hybrid DFT (HSE06) gives a regular O atom (as a self-trapping site) near the interface of amorphous HfO2 on amorphous In3GaZn2O8 (a-HfO2 side, 6.2 Å from interface 2, site with 2 Hf nearest neighbors) (remark: one site in one model; this method missed its lab check) a Fermi level above the amorphous In3GaZn2O8 VBM at which charge states +2 and 0 have equal formation energy of 1.03 eV, an E_CBM(a-In3GaZn2O8) − ε(+2/0) of 1.24 eV, a Fermi level above the amorphous HfO2 VBM at which charge states +2 and 0 have equal formation energy of 0.93 eV and an E_CBM(a-HfO2) − ε(+2/0) of 4.63 eV.